Calculated properties

crystal; symmetry; system; theory; result
Ru4Pd4SbAs3; P-43m; -; MS-B86bl; "electronic DOS in a window of about ±0.4 eV centered on the Fermi energy 0.541 states/eV per atom; formation energy referenced to the F-43m phases of RuPdSb and RuPdAs 11.93 meV atom⁻¹"
CaCuO2; P4/mmm; Zr substituting for Ca, 1 in 8; DFT-r2SCAN; "lattice constant a 3.858 Å; cell length c 3.118 Å; avg. dopant–NN distance (8 neighbors) 2.276 Å; ΔV/V (per-atom volumes) -0.157 %"